First-principles data

DFT-HSE06 run on CuAlCo5 (I4mm) (remark: doubtful: the run may have ended in a false, metastable or unconverged electronic or spin state) finished: magnetic moment = 1.3 Bohr magnetons per atom
MACE-MPA-0 (machine-learned potential) run on Cu3V (P6_3/mmc) (remark: not the ground state) finished: E_f = 0.2 eV per atom
DFT-HSE06 run on Sn2NbTaY2 (P-4m2) finished: mean atomic volume = 24 A^3/atom
DFT-r2SCAN run on Sr2Rh2GeSi (P4mm), -3% biaxial strain in the (001) plane, other dimensions held finished: near-Fermi-level density of states (DOS, window half-width ≈ 0.2 eV) = 0.474 states/eV per atom, average in-plane normal stress (+ tensile, − compressive) = -5.620 GPa
DFT-PBEsol run on Al4As3Sb (R3m), -1% uniaxial strain along [0001] finished: orientationally averaged effective hole mass (harmonic average) = 0.253 m_e, energy relative to the unstrained structure = 0.904 meV per atom, σ (uniaxial, tension positive) = -1.149 GPa
PET-OMat-S+D3(BJ) (machine-learned potential) run on hexagonal NiSrO3 (P6_3/mmc) (remark: without LO-TO splitting) finished: highest Γ-point phonon frequency = 656 cm-1
DFT-r2SCAN run on Cd4AuPt3 (P4/mmm), fixed Pt3AuZn4 cell finished: near-Fermi-level density of states (DOS, window half-width ≈ 0.2 eV) = 0.211 states/eV per atom
PBEsol+DMFT run on BaSrMnZn2As2O2 (I4mm), -0.5% biaxial strain in the (001) plane finished: long-time d-shell moment in the paramagnet (maximum over sites) = 4.662 μ_B, highest instantaneous on-site magnetic moment of the d electrons = 4.695 μ_B